Simulation summary

## beta-Si3N4, Ta incorporated on the Si sublattice, charge 0, spin 1/2, about Cs symmetry, nucleus: N with 2 Si at 1.72 Å and 1 Ta at 2.01 Å, 2.01 Å from the atom with the most spin
hybrid DFT (HSE06) results
a_iso(¹⁴N): -1.51 MHz
b(¹⁴N) in A∥ = a + 2b: 2.12 MHz
CQ(¹⁴N): -1.66 MHz
electric field gradient asymmetry parameter: 0.85
spin density integrated over the atom's Voronoi cell: 0.050 electrons
p-orbital spin population in the atom's PAW sphere: 0.019 electrons